crystal & space group & case & method & remark & result \\
\hline
bare NiSi(010), in the setting Pnma, whose b is the shortest axis & - & surface Ni atom (bonded to 5 Si, and to Cl and Nb of the adsorbate; 0.3 Å above the adsorbate-free surface's top heavy atom) beside reacted NbCl5 (split into Cl3Nb (on Ni and Si), Cl (on Si) and Cl (on Ni and Si)), coverage 0.89 per nm² & PBEsol ΔSCF on r2SCAN+rVV10 geometries & its lab check passed, but had no case like this; the thin slab distorts; the surface is metastable, as it has a lower form; other products may be lower & Ni 2p3/2 binding energy shift relative to the substrate peak -0.87 eV \\
bare monoclinic ZrO2(-111) & - & C atom (bonded to 3 H and C; one of 4 alike) of intact adsorbed SiH2(NEt2)2, coverage 0.75 per nm² & r2SCAN ΔSCF on r2SCAN+rVV10 geometries & not checked against measurements & carbon 1s binding-energy shift relative to gas-phase SiH2[N(C2H5)2]2 C bonded to 3 H and C -0.45 eV; initial-state part of the C 1s shift (relative to C bonded to 3 H and C in gaseous SiH2(NEt2)2) 0.54 eV; final-state (screening) part of the C 1s shift (relative to C bonded to 3 H and C in gaseous SiH2(NEt2)2) -0.99 eV \\
In-Ga-Zn oxide (amorphous, 1:4:1 metal atomic ratio) & - & O atom (bonded to 3 Ga; 2.96 Å from the defect) at interstitial H (charge +1; as a hydroxyl; nearest metals Ga at 2.3 Å, In at 2.5 Å, In at 2.5 Å, Ga at 2.6 Å and Ga at 2.8 Å) & LAK on r2SCAN geometries & such values missed their lab check; a learned potential made the glass & NQCC C_Q for ¹⁷O 5.47 MHz \\
AlCl3/acac-covered RuAl(100) (Al-terminated, 2.5 acac/nm²) & - & 1.61 nm² cell, acac: acetylacetonate & optB88-vdW//rev-vdW-DF2 & the same calculation in rev-vdW-DF2 missed its lab check on clean surfaces & adsorption energy E$_{ads}$ (negative = bound) -2.90 eV \\
CaF2 & Fm-3m & interstitial Co, with the pure elements as reservoirs & HSE06 & a lower state may be missing; a hybrid suits this metal reservoir poorly; not checked against measurements & formation energy at the VBM for charge state -1 14.12 eV; formation energy at the VBM for charge state -3 31.66 eV \\
tantalum mononitride (TaN) & P$\bar{6}$m2 & Cl interstitial, lowest-energy site, Cl kicks out N and occupies its site, Cl coordinated by 6 Ta and 4 N, host N displaced off-lattice, Cl referenced to HCl with H$_{2}$ as by-product & r2SCAN & not checked against measurements; the small cell strains the interstitial, raising its energy & heat of solution without zero-point correction 10.11 eV; E$_{sol}$ (with ZPE) 10.15 eV \\
formation of N(CH$_{3}$)$_{2}$* and SiH$_{3}$* from SiH$_{3}$N(CH$_{3}$)$_{2}$* on the Si-terminated (110) face of Mo$_{3}$Si precoated with silicon at 8.9 at./nm² & - & supercell area of 1.35 nm² & optB88-vdW//rev-vdW-DF2 & the same calculation in rev-vdW-DF2 missed its lab check on clean surfaces' barriers; it binds differently on the clean surface & coverage-induced shift of the transition-state energy from its clean-surface value, both relative to the gas phase -0.17 eV \\
HBr/GaN(10$\bar{1}$0) (2.0 molecules nm⁻² adsorbed on the clean surface) & - & 0.99 nm² supercell & r2SCAN+rVV10 & - & mean net atomic charge (Bader) of added Br with 1 Ga neighbors -0.58 e; mean Br-Ga bond distance for added Br coordinated to 1 Ga 2.327 Å \\
β-Si$_{3}$N$_{4}$(0001) surface terminated with 6.0 NH$_{2}$ and 6.0 NH per nm² & - & band of the wag of CH2 bonded to C and Ru (the lower in wavenumber of 2 such; one mode per cell) at the reacting site after the step Ru(dmbd)(CO)3 → Ru(dmbd)(CO)2* + CO (dmbd = 2,3-dimethylbutadiene), 1.5 nm² surface cell & rev-vdW-DF2 & such values missed their lab check in r2SCAN+rVV10; the product may have lower forms & harmonic frequency ω 874 cm⁻¹ \\
oxygen occupying an arsenic lattice site near the interface of Al$_{2}$O$_{3}$ on As-terminated In$_{0.5}$Ga$_{0.5}$As(001) & - & 9.4 Å into the In0.5Ga0.5As from interface 2, the lower As-terminated (001) face of In0.5Ga0.5As against Al2O3, at a site bonded to 2 Ga + 2 In & TASK & one site in one model; shallow levels aren't counted & energetically favoured charge state with E$_{F}$ at the top of the In$_{0.5}$Ga$_{0.5}$As valence band 1 e; stable charge state for the Fermi level at the In$_{0.5}$Ga$_{0.5}$As conduction band minimum -1 e \\
SiO$_{2}$(101) surface (α-cristobalite) bearing 4.9 OH/nm² as single silanols & - & reaction O-SiH2(NEt2)* + OH → O-SiH(NEt2)(OH)* + H (ligand's substitution by a radical; following O-H* + SiH2(NEt2)2 → O-SiH2(NEt2)* + HNEt2; the grafted Si is bonded to one O of the surface), 1.63 nm² supercell & ωB97M-V//r2SCAN+rVV10 & not checked against measurements & ΔE$_{rxn}$ from the separated reactants to the separated products -1.87 eV; energy change from separated reactants to products still adsorbed on the surface -1.45 eV \\
reactant complex of the gas-phase protolysis Al(CH3CH(CH3)O)(CH3)2 + CH3OH → Al(CH3CH(CH3)O)(CH3O)(CH3) + CH4 & - & spin multiplicity 1 & ωB97X-D3(BJ) & - & distance between the H and C atoms that become bonded in the reaction 3.56 Å; MBO of the H–C bond that forms in the reaction 0.00 \\
cubic Y2O3 & Ia-3 & Ca on Y's site next to a vacancy of O, charge -1, on the Y site with 6 O at 2.28 Å, atom: Y with 5 O at 2.22 to 2.37 Å, 2.3 Å from the defect & PBEsol ΔSCF on r2SCAN geometries & such values missed their lab check, which had only other elements & Y 3d core-level shift relative to the same site in the perfect crystal -0.84 eV; Y 3d core-level shift with respect to the site-averaged pristine bulk value -0.87 eV \\
free-standing (001) slab of polar orthorhombic (Pca21) ZrO$_{2}$ with 6 cation layers & - & c-axis polarization, (1×2) surface cell, passivated with 2 OH⁻ at the positive polar face and 2 H⁺ at the negative polar face, 1 Ta on Zr sites plus 1 N on O sites in a 53 Å² cell, dopants in the top cation layer at the positive polar face & r2SCAN+rVV10 & not checked against measurements; includes a lasting rearrangement of the host; sensitive to the arrangement of H; the k-mesh can miss a band edge & ionization energy I at the face with positive polarization charge 6.68 eV; E$_{vac}$ − E$_{VBM}$ at the negative polar surface 5.89 eV; electron affinity χ of the positively poled surface 3.02 eV; electron affinity (EA) on the face with negative polarisation charge 2.23 eV; theoretical E$_{g}$ (counting any surface states) 3.66 eV \\
the first transition state in the aqueous oxidation of the Si-C bond of Si(OH)F2-CH2SiH3 (a cluster model of SiC or SiCO) by peracetic acid & - & 3 further explicit waters, etchant at 1 mol/L, multistep oxidation; at this point: Si-O forms and H transfer & B3LYP-D4/C-PCM & - & Si-C bond distance (bond to the leaving group) 1.853 Å; imaginary-mode frequency ν$_{i}$ (magnitude) 382 cm⁻¹; length of the partially formed Si-O bond 2.115 Å; ∠(incoming group···central atom–leaving group) 84 deg \\
Si–Si bond-breaking reaction of HF$_{2}$⁻ with SiH$_{3}$-SiH$_{3}$, a cluster model for silicon, in water & - & adduct-free direct pathway, 1 M etchant, 6 added explicit waters & B3LYP-D4/C-PCM & this method missed its lab check & Gibbs free energy increase at 25 °C between the two points that define the ωB97M-V barrier 112.6 kJ/mol \\